Simulation summary

| formula | space group | system | theory | remark | result |
|---|---|---|---|---|---|
| WTiV2O8 | Cmmm | Ta substituting for V, 1 in 4 | r²SCAN+rVV10 | - | density of states within about 0.4 eV of the Fermi level 0.272 states/eV per atom; spin polarisation near the Fermi level 72.21 %; net spin moment of the cell 6.006 μB; largest spin moment on one atom 1.766 μB |
| Y3SnTe2 | C2/m, #12 | - | r²SCAN+SOC | - | density of states within about 0.4 eV of the Fermi level 0.331 states/eV per atom |
| Ta2TiSi3C6 | P3m1, #156 | - | LDA | - | density of states within about 0.4 eV of the Fermi level 0.315 states/eV per atom |
| Ta4Cr3 | Cmmm, #65 | niobium substitutional on tantalum (15-fold site), on 1 of 16 sublattice sites | OFR2 | - | density of states within about 0.4 eV of the Fermi level 0.845 states/eV per atom |
| V7Sn | I4/mmm, #139 | niobium substitutional on vanadium (8-fold site), on 1 of 28 sublattice sites | LDA | - | density of states within about 0.4 eV of the Fermi level 1.242 states/eV per atom |
| RuPdZnGa | F-43m, #216 | - | HSE06 | - | density of states within about 0.4 eV of the Fermi level 0.270 states/eV per atom |
| Sc2AsSb | P63/mmc | - | HSE06 | doubtful | density of states within about 0.4 eV of the Fermi level 0.132 states/eV per atom |
| LaZn2Al2 | I4/mmm, #139 | neutral aluminum vacancy defect, calculated in a cell of 25 atoms | EV93 | - | density of states within about 0.4 eV of the Fermi level 0.389 states/eV per atom |